In₄PAs₃ [No. 166], neutral Vac_P, simulation box of 32 atoms by r²SCAN → mean outward shift of the defect site's first shell of neighbours 0.180 Å, largest shift of a host atom 0.182 Å